When monoclinic Er₄UC₄ (C2/m, #12) is calculated with r2SCAN (remark: 4f moments left out), the total magnetic moment per atom is 0.00 μ_B/atom. We ran r2SCAN+rVV10 on orthorhombic Cd₄TeS₃ (Pmn2₁, #31) and found that its calculated density is 5.15 g/cm3, its energy above the convex hull of competing phases is 15 meV atom⁻¹ and its E_coh is 2.83 eV/atom.